{"compound": "HfIrSb", "space_group": "F-43m", "system": "on the lattice of TiIrSb", "method": "DFT-PBEsol", "remark": "without LO-TO splitting", "highest optical phonon frequency at Γ [cm^-1]": 207}
{"compound": "H6O2ICl", "space_group": "R3m", "system": "-3% biaxial strain in the (0001) plane, other dimensions held", "method": "PET-MAD-S 1.6+D3(BJ) (machine-learned potential)", "remark": "without LO-TO splitting", "highest optical phonon frequency at Γ [cm^-1]": 3009}
{"compound": "tetragonal CdHgS2", "space_group": "P-4m2, tetragonal", "system": "2 GPa", "method": "DFT-r2SCAN", "remark": "without LO-TO splitting", "highest optical phonon frequency at Γ [cm^-1]": 293}
{"compound": "tetragonal Al4AuCu", "space_group": "I422, tetragonal", "system": "with the lattice vectors of Mg4AuCu", "method": "DFT-PBEsol", "remark": "without LO-TO splitting", "highest optical phonon frequency at Γ [cm^-1]": 208}
{"compound": "triclinic K3ZnF6", "space_group": "P-1, triclinic", "system": "(001)-plane biaxial strain: -3%", "method": "DFT-PBEsol", "remark": "without LO-TO splitting", "highest optical phonon frequency at Γ [cm^-1]": 450}
{"compound": "cubic NbPtGa", "space_group": "F-43m, cubic", "method": "DFT-PBEsol", "remark": "without LO-TO splitting", "highest optical phonon frequency at Γ [cm^-1]": 214}
{"compound": "Ba2Ca2O2SeTe", "space_group": "P3m1", "method": "SevenNet-0 (machine-learned potential)", "remark": "without LO-TO splitting", "highest optical phonon frequency at Γ [cm^-1]": 542}
{"compound": "cubic Li4Cl3Br", "space_group": "Pm-3m, cubic", "method": "WC", "remark": "without LO-TO splitting", "highest optical phonon frequency at Γ [cm^-1]": 318}
{"compound": "rhombohedral Ta2MoN3", "space_group": "R32, rhombohedral", "method": "DFT-PBEsol", "remark": "without LO-TO splitting", "highest optical phonon frequency at Γ [cm^-1]": 576}
{"compound": "tetragonal BeZnGe2As4", "space_group": "I-4, tetragonal", "system": "under +6.75% shear between [100] and [001]", "method": "DFT-HSE06", "remark": "without LO-TO splitting", "highest optical phonon frequency at Γ [cm^-1]": 535}
{"compound": "tetragonal Li2BaHfO4", "space_group": "I-42m, tetragonal", "method": "DFT-r2SCAN", "remark": "without LO-TO splitting", "highest optical phonon frequency at Γ [cm^-1]": 693}
{"compound": "hexagonal zirconium monotelluride", "space_group": "P-6m2, hexagonal", "system": "uniaxial strain ∥ [11-20]: -0.75%", "method": "DFT-HSE06", "remark": "without LO-TO splitting", "highest optical phonon frequency at Γ [cm^-1]": 213}